| Compound | System | Theory | Remark | log10 uptake rate on Ru(0001) minus log10 uptake rate on SiOCH at 150 °C | log10 uptake rate on Ru(0001) minus log10 uptake rate on SiOCH at 250 °C | log10 uptake rate on Ru(0001) minus log10 uptake rate on SiOCH at 350 °C |
|---|---|---|---|---|---|---|
| pristine Ru(0001) against a methylated amorphous SiO2 model of SiOCH bearing 2.8 Si-CH3 and 1.4 OH groups per nm² | initial uptake of bis(cyclopentadienyl)ruthenium after the inhibitor acetic acid (100 Pa; a layer with a one-molecule gap in each cell wherever it stays, which leaves SiOCH with none), P_prec = 10 Pa | transition-state theory on r2SCAN+rVV10 (no better than guessing on published processes) | this method missed its lab check on sticking probabilities; first steps on ideal surfaces, not a film's selectivity; one patch of a glass that a learned potential made; the slab may have a lower form; this approach missed its lab check on selectivity; uptake on Ru(0001) is rough; uptake on SiOCH may be too low | -5.4 | -5.2 | -5.1 |